Simulation summary

MoTaS₄ (C2/m, no. 12) / PBE+D3(BJ) / shortest center-to-vertex distance in the S coordination polyhedron 2.416 Å / longest S–X distance (X = first-shell neighbor) 2.455 Å
SnHfS₂Se₂ (Cm, no. 8) / DFT-PBEsol / shortest center-to-vertex distance in the S coordination polyhedron 2.487 Å / longest S–X distance (X = first-shell neighbor) 2.700 Å
WS₂ (P2₁/c, no. 14) / DFT-PBEsol / shortest center-to-vertex distance in the S coordination polyhedron 2.326 Å
Nb₂Sn₂PtS₁₀ (Cm, no. 8), under +4.5% shear between [001] and [010] / PBE+D3(BJ) / shortest center-to-vertex distance in the S coordination polyhedron 2.308 Å